{"formula": "Ti4ZnAlN2", "sg": "P-6m2", "xc": "r2SCAN", "formation energy [eV/atom]": -1.2}